Calculated properties

compound; system; theory; remark; reactive adsorption energy from the gas (negative if exothermic) [eV]
Ta(NMe2)5 adsorbed on dried amorphous SiO2, with strained, exposed Si and 1.4 free OH per nm²; coverage 0.69 per nm², reacted: split into TaC8H24N4 (on O) and C2H6N (on Si), 1 Ta-N bond opened; HSE06-D3//r2SCAN+rVV10; "the same calculation in r2SCAN+rVV10 missed its lab check; one small patch, and a learned potential made the glass; the surface is metastable, as it has a lower form; other products may be lower"; -4.19
clean alpha-phase Al₂O₃(0001) substrate after CF₂ adsorption; coverage 0.73 per nm², reacted: split into CF (on Al and O) and F (on Al), 1 C-F bond opened; HSE06-D3//r2SCAN+rVV10; "not checked against measurements; other products may be lower"; -2.45
CO2 adsorbed on Si(100)-(2×1), with one OH and one H on each dimer, and every OH on the same side of the row; coverage 0.85 per nm², reacted: 1 of its O on 1 Si, its C on 1 Si, inserted into a surface bond, and in the surface 1 Si-Si bond opened; RPBE-D3//r2SCAN+rVV10; "not checked against measurements; other products may be lower"; -0.24
NF₃ on TiN(111) capped by 1 ML O in the N lattice sites of the next layer; coverage 1.08 per nm², reacted: split into NF2 (on Ti) and F (on Ti), 1 F-N bond opened; rev-vdW-DF2; "not checked against measurements; an idealized termination; other products may be lower"; -2.69